Computed values

Crystal & Space group & Method & Reflectance at 589 nm [%] & Refractive index at 589 nm & Extinction coefficient at 589 nm & Refractive index at 193 nm & Extinction coefficient at 193 nm \\
\hline
V$_{5}$Ir & Cmmm & rSCAN & 62.05 & 3.406 & 4.061 & 1.016 & 2.533 \\
La$_{2}$CoNiCu$_{2}$Si$_{4}$ & P4mm & r²SCAN & 47.34 & 2.452 & 2.590 & 1.797 & 2.102 \\